Calculated properties

[ωB97X-D3(BJ)] product complex for the gas-phase ligand-exchange reaction RuOF4 + Al(CH3)2Cl → RuOClF3 + Al(CH3)2F, singlet: distance between the Ru and F atoms whose bond is broken in the reaction = 2.09 Å, MBO(Ru–F) for the bond broken during the reaction = 0.41, distance between the Al and Cl atoms whose bond is broken in the reaction = 4.73 Å, MBO(Al–Cl) for the bond broken during the reaction = 0.00, d(Ru–Cl) for the bond formed by the reaction = 2.18 Å, Mayer bond order (MBO) of the Ru–Cl bond created during the reaction = 1.15
[r2SCAN ΔSCF on r2SCAN+rVV10 geometries] bare h-La2O3(0001), surface O atom (bonded to 4 La; 0.7 Å below the adsorbate-free surface's top heavy atom) beside intact adsorbed aniline, coverage 0.83 per nm² (remark: its lab check passed, but had no case like this; a little less sure, as it converged slowly): O 1s core-level binding energy (CLBE, from the surface's pre-adsorption vacuum level, aligned to one measured peak) = 532.97 eV
[rev-vdW-DF2] reaction Co(CH2CHCH2)(CO)3(g) + 4 SiH3Cl(g) → CoSi2(s) + 2 SiCl2(g) + 3/2 C2H2(g) + 3 CO(g) + 7 H2(g) (remark: this method missed its lab check, putting depositions too far uphill): ΔEel for the reaction = 6.79 eV, thermodynamic driving force as ΔG of reaction at 200 °C, each gas at 1 bar = 0.83 eV, thermodynamic driving force as ΔG of reaction at 300 °C, each gas at 1 bar = -0.25 eV, thermodynamic driving force as ΔG of reaction at 400 °C, each gas at 1 bar = -1.33 eV
[HSE] As vacancy near the Al2O3/GaAs(001) interface with As termination, 9.4 Å into the GaAs from interface 1, the upper As-terminated (001) face of GaAs against Al2O3, at a site bonded to 4 Ga (remark: one site in one model; a metastable level; this method missed its lab check; includes rebonding): vertical transition level relative to the valence band maximum of GaAs, q = 0 → -1 = 1.09 eV, E(q = -1, geometry of q = 0) − E(q = -1, relaxed geometry) = 0.44 eV, vertical transition level relative to the valence band maximum of GaAs, q = -1 → 0 = 0.11 eV, E(q = 0, geometry of q = -1) − E(q = 0, relaxed geometry) = 0.54 eV, ΔQ between the relaxed geometries of charge states 0 and -1 = 12.6 amu^½ Å
[ωB97M-V/SMD//B3LYP-D4 with 12 explicit outer waters and a learned potential's vibrations] aqueous conversion of [Ce(C6H15NO3)(H2O)5]³⁺ (tricapped trigonal prismatic, doublet, ligand bound by 3 alcohol OH and 1 amine N, protonated at coordinated alcohol O ×3) to [Ce(C6H15NO3)(H2O)5]³⁺ (capped square antiprismatic, doublet, ligand bound by 3 alcohol OH and 1 amine N, protonated at coordinated alcohol O ×3), ligand, in any protonation state: triethanolamine (remark: not checked against measurements; unsure by about 10 kJ/mol): standard Gibbs energy change at 25 °C = 20.0 kJ/mol
[PBEsol ΔSCF on HSE06 geometries] a-HfO2/a-InGaZnO4 stack, O atom (bonded to 1 H at 0.98 Å and 2 Hf at 2.09 to 2.31 Å; bonded to the added H; 4.1 Å into the amorphous HfO2 from the interface) at an O vacancy with added 2 H (charge +4; 5.3 Å into the amorphous HfO2 from the interface) in a stack (remark: atoms' shifts narrowly missed their lab check; one small model of the interface; includes a wider rearrangement of the stack; the passivant doesn't stay bonded at the defect): O 1s chemical shift relative to the same atom in the absence of the defect = 2.05 eV, O 1s chemical shift due to initial-state effects, relative to the same atom in the defect-free system = 1.38 eV, final-state contribution to the O 1s core-level shift relative to the same atom without the defect = 0.67 eV
[r²SCAN] zinc at the coincidence-lattice interface between the (111) face of Cu and the (0001) face of Ti, substituting on the most open Cu site, one solute atom per 0.66 nm², matched at 4:3 surface cells, rotated by 30°, Ti strained by -0.6% and -0.6% (remark: not checked against measurements; an idealized interface, with no sites tried inside the Ti): E_seg relative to a substitutional site in bulk Cu (negative if bound) = 0.07 eV
[HSE06 ΔSCF on r2SCAN+rVV10 geometries] Si(100)-(2×1), with one F on each dimer atom, C atom (in C6H18N3Ti; bonded to 3 H and N; one of 6 alike) of reacted Ti(NMe2)4 (split into C6H18FN3Ti (with F from the slab, with no bond to the surface) and C2H6N (on Si)), coverage 0.85 per nm² (remark: not checked against measurements; other products may be lower): C 1s core-level shift referenced to C with 3 H neighbours and one N neighbour in Ti(NMe2)4 vapour, averaged over 8 such atoms = 0.62 eV
[TASK on r2SCAN+rVV10 geometries] 2H-MoS2:P (P63/mmc, [P] = 5.8×10²⁰ cm⁻³, 1.56% of S sites), bulk layered crystal, periodic array of neutral dopants, at the undoped r2SCAN+rVV10 lattice, no spin-orbit coupling (remark: the same calculation in HSE06 missed its lab check): optical effective mass of the undoped host at the same hole concentration in the rigid-band approximation = 0.811 mₑ, rigid-band unscreened plasma energy of the pristine host at equal hole density = 0.990 eV
[r2SCAN on r2SCAN+rVV10 geometries] clean Ge(100)-p(2×2) with buckled dimers, intact adsorbed SiMe3(OMe), coverage 0.78 per nm²: adsorption-induced vacuum level shift ΔE_vac (relative to the surface without adsorbate) = -0.95 eV
[r²SCAN] a Si vacancy near the interface of SiO2 on the polar faces of 4H-SiC (model 4), 1.3 Å into the 4H-SiC from interface 2, the C face, (000-1), of 4H-SiC against SiO2, at a site bonded to 4 C (remark: one site in one model; the defect moves or rebonds away from this site; includes a wider rearrangement of the stack; not converged with the cell's size; the same calculation in HSE06 missed its lab check): ε(+2/+1) − E_VBM, 4H-SiC = 0.82 eV, ε(+1/-1) − E_VBM, 4H-SiC = 2.08 eV
[r2SCAN molecular dynamics] surface obtained by adding 6.7 O atoms per nm² to bare Al(110), recoil ejection of Al from the surface, kick along the outward normal to the Al atom, which has 7 Al-Al and 4 Al-O bonds to the surface and lies 1.75 Å below the highest atom, 0.90 nm² cell at 0 K, one trajectory after a recoil of 8.683 eV: instantaneous Ek of Al in the surface-normal direction at 6.97 fs = 7.70 eV, instantaneous Ek of Al in the surface-normal direction at 14.47 fs = 6.63 eV, instantaneous Ek of Al in the surface-normal direction at 21.32 fs = 5.08 eV, instantaneous Ek of Al in the surface-normal direction at 30.89 fs = 3.75 eV, instantaneous Ek of Al in the surface-normal direction at 41.97 fs = 2.80 eV, instantaneous Ek of Al in the surface-normal direction at 52.51 fs = 2.19 eV